Computed values

| Crystal | Symmetry | System | Functional | Result |
|---|---|---|---|---|
| hexagonal perovskite Ba5Nb4O15 | - | - | r2SCAN | mean linear expansion coefficient α at 100 K 8.9 10⁻⁶/K; mean linear expansion coefficient α at 200 K 11.8 10⁻⁶/K; mean linear expansion coefficient α at 300 K 12.9 10⁻⁶/K; mean linear expansion coefficient α at 400 K 13.4 10⁻⁶/K; mean linear expansion coefficient α at 500 K 13.7 10⁻⁶/K; mean linear expansion coefficient α at 700 K 14.0 10⁻⁶/K |
| C2H3AgN4 | C2/c | holes | r2SCAN + SOC | absolute Seebeck coefficient S(T = 600 K) at doping level N = 1e+18 cm⁻³ 762 uV/K; absolute Seebeck coefficient S(T = 600 K) at doping level N = 1e+19 cm⁻³ 564 uV/K; absolute Seebeck coefficient S(T = 600 K) at doping level N = 1e+20 cm⁻³ 365 uV/K; absolute Seebeck coefficient S(T = 600 K) at doping level N = 1e+21 cm⁻³ 163 uV/K |
| LaNiO2(O2) | P-1, triclinic | at 300 K | r2SCAN+U | cutoff frequency for 50% of the phonon heat transport in 100 nm grains 88 cm-1; cutoff frequency for 90% of the phonon heat transport in 100 nm grains 276 cm-1 |
| NdB3O6 | C2/c | holes | HSE06 | absolute Seebeck coefficient S(T = 900 K) at doping level N = 1e+18 cm⁻³ 791 uV/K; absolute Seebeck coefficient S(T = 900 K) at doping level N = 1e+19 cm⁻³ 592 uV/K; absolute Seebeck coefficient S(T = 900 K) at doping level N = 1e+20 cm⁻³ 394 uV/K; absolute Seebeck coefficient S(T = 900 K) at doping level N = 1e+21 cm⁻³ 201 uV/K |